First-principles data

Within PBEsol on HSE06 geometries, an iron–vacancy defect pair (FeGa–VN) in GaN (charge +2, spin 2, about Cs symmetry, nucleus: Ga with 4 N at 1.94 to 1.97 Å, 3.03 Å from the atom with the most spin, mean of 2 alike) is found to have a ⁶⁹Ga quadrupole coupling constant of 7.22 MHz and a ∫(ρ↑ − ρ↓) dV over the atom's Voronoi cell of 0.010 electrons.
Within PBEsol on HSE06 geometries, manganese at the gallium position (MnGa) in β-Ga₂O₃ (C2/m) (charge +1, spin 3/2, on the Ga site with 6 O at a mean 2.00 Å, about Cs symmetry, nucleus: Ga with 6 O at 1.92 to 2.13 Å, 3.06 Å from the atom with the most spin, mean of 2 alike) is found to have a ⁶⁹Ga quadrupole coupling constant of 15.1 MHz and a ∫(ρ↑ − ρ↓) dV over the atom's Voronoi cell of 0.007 electrons.
Within PBEsol on HSE06 geometries, a gallium–vacancy defect pair (GaZn–VZn) in ZnGaInO₄ (P2/m) (Ga and Zn ordered in rows, charge 0, spin 1/2, about Cs symmetry, nucleus: Ga with 5 O at 1.88 to 2.05 Å, part of the defect, 4.85 Å from the atom with the most spin) (remark: this charge is never the stable one) is found to have a ⁶⁹Ga quadrupole coupling constant of -8.80 MHz and a ∫(ρ↑ − ρ↓) dV over the atom's Voronoi cell of 0.000 electrons.